HSE06 predicts that ordered TaAs0.75P1.25 (P1) (remark: doubtful: it includes the strain energy of another functional's geometry) has a TaAs2–TaP2 mixing energy (C2/m endmembers as reference) of 11.92 meV atom⁻¹.